With HSE06-D3(BJ)//r2SCAN+rVV10, we obtain for the reaction Si-H* + Ru(tmm)(CO)3 → Si-Ru(CO)3(tmm·H)* (Ru(tmm)(CO)3 = tricarbonyl(trimethylenemethane)ruthenium) on SiO2(101) (α-cristobalite, 4.9 Si-H/nm²) (1.63 nm² supercell) (remark: r2SCAN+rVV10 missed its lab check on barriers) an activation barrier (from the adsorbed state) of 2.57 eV and a transition-state energy (relative to the separated reactants) of 2.07 eV.
Calculations on the reaction Si3H8(g) + H* → SiH3* + Si2H6(g) (exchange with a surface group; the molecule's Si atom gives one of its own H atoms to the leaving group, and takes the surface's) at a surface Si atom on H-terminated Si(110) (1.25 nm² surface cell) with rev-vdW-DF2//r2SCAN+rVV10 (remark: not checked against measurements) yield an activation barrier (from the adsorbed state) of 1.66 eV, a transition-state energy (relative to the separated reactants) of 1.30 eV, a reverse barrier (from the adsorbed products) of 1.67 eV and an overall barrier (largest rise from any state to a later one, desorption included) of 1.66 eV.